Computed values

crystal & case & method & remark & result \\
\hline
TiN(111)/orthorhombic Hf$_{0.5}$Zr$_{0.5}$O$_{2}$/TiN(111) stack & Ti vacancy (in the electrode's outer plane that the polarization points towards; nearest its centre are Zr at 0.2 Å, N at 2.1 Å and N at 2.2 Å) in a stack & PBEsol on r2SCAN geometries & atoms' shifts narrowly missed their lab check; one small model of the interface; atoms move off their sites; the stack's own moments are left out & initial-state Zr 3d BE with the defect minus that without it, for one atom 0.2 Å from the defect center -1.80 eV; initial-state N 1s BE with the defect minus that without it, for one atom 2.1 Å from the defect center -0.09 eV; initial-state N 1s BE with the defect minus that without it, for one atom 2.2 Å from the defect center -0.06 eV; initial-state N 1s BE with the defect minus that without it, for one atom 2.4 Å from the defect center -0.58 eV; initial-state O 1s BE with the defect minus that without it, for one atom 2.4 Å from the defect center -0.08 eV; initial-state Ti 2p core-level binding-energy shift from the defect, 2-atom mean at 2.9 Å from the defect's centre, sort ranked 3rd highest in value of 3 there -0.29 eV \\
TiN(001)/ZrO$_{2}$(010)/TiN(001) heterostructure with ZrO$_{2}$ in the monoclinic phase & Al on N's site (2.4 Å into the monoclinic ZrO2(010) from the electrode's outer plane; nearest its centre are Al at 0.0 Å, O at 1.8 Å and O at 1.9 Å) in a stack & PBEsol on r2SCAN geometries & atoms' shifts narrowly missed their lab check; one small model of the interface; the stack has a lower, rebuilt form; includes a wider rearrangement of the stack; atoms move off their sites; the stack's own moments are left out & defect-induced initial-state Zr 3d binding-energy shift for one atom 2.9 Å from the defect center (higher-valued of 2 site types at that distance) -0.31 eV; initial-state ΔBE(Zr 3d) due to the defect (single atom, lower ΔBE of 2 site types 3.2 Å from defect center) 0.21 eV; defect-induced initial-state Zr 3d binding-energy shift for one atom 3.2 Å from the defect center (higher-valued of 2 site types at that distance) 0.27 eV; initial-state Ti 2p BE with the defect minus that without it, for one atom 3.2 Å from the defect center -0.32 eV; initial-state Ti 2p BE with the defect minus that without it, for one atom 3.3 Å from the defect center -0.40 eV; mean defect-induced chemical shift of the titanium 2p binding energy (initial state, 2 atoms at 3.4 Å from the defect centre) -0.32 eV \\